compound & space group & case & theory & lattice constant a [angstrom] & b lattice parameter [angstrom] & unit-cell parameter c [angstrom] & ρ_calc [g/cm^3] & mean NN distance [angstrom] & shortest bond length from O to its first coordination sphere [angstrom] \\
\hline
Ru3Ba2O8 & C2/m & -3.6% (001) biaxial strain & r2SCAN & 11.42 & 6.123 & 5.641 & 6.293 & 2.061 & 1.936 \\